First-principles data

## Tl$_{2}$BiCuCl$_{6}$ (space group I4mm)
r2SCAN with spin–orbit coupling results
valence-band spin-splitting energy: 0.00 meV
conduction-band spin splitting: 0.00 meV
spin-splitting parameter α of the conduction band: 0.15 eV Å

## NaMgBO$_{3}$ (space group C2/c)
r2SCAN with spin–orbit coupling results
valence-band spin-splitting energy: 0.00 meV
linear-in-k valence-band spin-splitting parameter: 0.00 eV Å
conduction-band spin splitting: 0.00 meV
spin-splitting parameter α of the conduction band: 0.00 eV Å